First-principles data

quartz (SiO2) [P3221, #154], S_O-v_Si associate, charge-state-specific ground-state geometry / HSE06 (remark: depends on the cell's size; not checked against measurements) / (0/-2) charge transition level above the VBM at -1.5% hydrostatic volume change 5.388 eV / (0/-2) charge transition level above the VBM at +1.5% hydrostatic volume change 5.322 eV / thermodynamic transition level ε(0/-2) relative to the valence band maximum under -2% biaxial strain in the (001) plane 5.384 eV / thermodynamic transition level (0/-2) relative to the valence band maximum, uniaxial stress along [100] giving -1% strain, energetically preferred orientation 5.377 eV / thermodynamic transition level (0/-2) relative to the valence band maximum, uniaxial stress along [100] giving +1% strain, energetically preferred orientation 5.357 eV